DFT results

optPBE-vdW predicts that tetragonal Fe₅Ir₄ in I4/mmm has a magnetic moment per atom of 1.31 μB/atom.